Calculated properties

Crystal & Symmetry & Method & Formation energy [eV per atom] \\
\hline
TiLiSe$_2$ & #166 & r2SCAN & -1.42 \\